First-principles data

Compound; Symmetry; System; Method; Remark; Result; measured
trigonal manganese(II) hexacyanoosmate(II); P-31m; -; HSE06 hybrid DFT; -; calculated least direct gap 4.33 eV; -
Y2Co17; R-3m; -; r2SCAN meta-GGA; -; net moment 1.5 μB per atom; saturation moment per atom = 1.42 μB (Th2Zn17 type)
triclinic Cu2ZnSnTe3Se; P1; face: (2 0 -1); a search for surface states (r2SCAN); a narrow gap among heavy atoms, without spin-orbit coupling; calculated part of the gap that surface states fill 0.24 eV; -
GeSiSe3; C2/m; -; HSE06+D3; -; volume 24 Å³ per atom; -
tetragonal La5CuAg4; P4/mmm; -; r2SCAN meta-GGA; -; "density 7.30 g/cm³; energy above competing phases 19 meV/atom; cohesive energy 3.73 eV/atom; states at Fermi level 0.78 per eV per atom"; -
tetragonal Ca47MoSn16O16; I4/mmm; -; r2SCAN meta-GGA; -; net moment 0.0 μB per atom; -
triclinic Ga8Al7BiAs8P8; P1; -; r2SCANh; -; net moment 0.0 μB per atom; -
rhombohedral Zr3NbC4; R-3m; point defect H_i; r2SCAN meta-GGA; -; "binding energy of one added H atom -0.77 eV; volume that one added H atom takes up 2.5 Å³; change of the cell's net moment with one H atom added 0.00 μB"; -
triclinic BiAu3(NO2)4(NO3)16; P-1; -; HSE06+D3; -; "calculated band gap with spin-orbit coupling 3.53 eV; density 3.07 g/cm³; energy above competing phases 6 meV/atom"; -
Rb2SiAs2; Ibam; -; r2SCAN+rVV10; -; "density 3.65 g/cm³; energy above competing phases -93 meV/atom; cohesive energy 3.10 eV/atom"; -
Cu3In; P63/mmc; -; r2SCAN meta-GGA; -; net moment 0.0 μB per atom; -
trigonal NaMg3Ga8; P3m1; -; r2SCAN meta-GGA; -; volume 19 Å³ per atom; -